Calculated properties

According to HSE, the As–F complex (AsSi–FO) in alpha-quartz SiO2 (global-minimum configuration found for each charge state) (remark: energies and stresses disagree on it; not checked against measurements) has a rate of change with pressure of ET − EV for the (0/-2) level of -46 meV/GPa and a linear pressure coefficient of E_CBM − ε(0/-2) of 151 meV/GPa.
According to HSEsol, a vacancy of La in rhombohedral LaAlO3 in R-3c (in its lowest form at each charge) (remark: rough, as the host's stress is far from linear; not checked against measurements) has a rate of change with pressure of ET − EV for the (-2/-3) level of 1 meV/GPa and a linear pressure coefficient of E_CBM − ε(-2/-3) of -12 meV/GPa.
At the DD-r2SCAN level, a Ge vacancy defect (VGe) in quartz-type GeO2 (global-minimum configuration found for each charge state) (remark: depends on the cell's size; not checked against measurements) shows a rate of change with pressure of ET − EV for the (0/-2) level of -100 meV/GPa and a linear pressure coefficient of E_CBM − ε(0/-2) of 147 meV/GPa.
According to HSE, a Tc substitutional on In (TcIn) in bixbyite In2O3 in Ia-3 (global-minimum configuration found for each charge state) (remark: an unsure charge correction; not checked against measurements) has a rate of change with pressure of ET − EV for the (+3/+2) level of -32 meV/GPa and a linear pressure coefficient of E_CBM − ε(+3/+2) of 69 meV/GPa.